Calculated properties

[PBEsol] ordered Mg0.5Zn0.5O [P3m1], neutral Mg vacancy defect (site 1 of 3), 36-atom cell: average outward displacement of the defect's nearest neighbors = 0.321 Å, largest displacement of a host atom = 0.354 Å
[rev-vdW-DF2] SnBiSbTe4 [R3m], neutral Sb vacancy, 28-atom cell: average outward displacement of the defect's nearest neighbors = -0.010 Å, largest displacement of a host atom = 0.203 Å
[PBEsol] In3Al3P4As2 [Cm], neutral P vacancy defect (site 3 of 4), 36-atom cell: average outward displacement of the defect's nearest neighbors = -0.234 Å, largest displacement of a host atom = 0.428 Å
[PBEsol] zinc telluride (ZnTe) [P6222], neutral Zn vacancy defect, 24-atom cell: average outward displacement of the defect's nearest neighbors = -0.137 Å, largest displacement of a host atom = 0.171 Å
[PBE] rock-salt lead sulfide, neutral Pb-on-S antisite, 32-atom cell: average outward displacement of the defect's nearest neighbors = 0.126 Å, largest displacement of a host atom = 0.126 Å
[PBE] AuCuSn2 [R3], neutral Cu vacancy (site 1 of 3), 24-atom cell: average outward displacement of the defect's nearest neighbors = -0.056 Å, largest displacement of a host atom = 0.072 Å
[PBEsol] GaAlO3 [R32], neutral O vacancy defect (site 1 of 2), 40-atom cell: average outward displacement of the defect's nearest neighbors = -0.097 Å, largest displacement of a host atom = 0.330 Å
[PBEsol] ordered AlSb0.25P0.25As0.5 [Pm], neutral As vacancy defect (site 2 of 2), 32-atom cell: average outward displacement of the defect's nearest neighbors = -0.290 Å, largest displacement of a host atom = 0.426 Å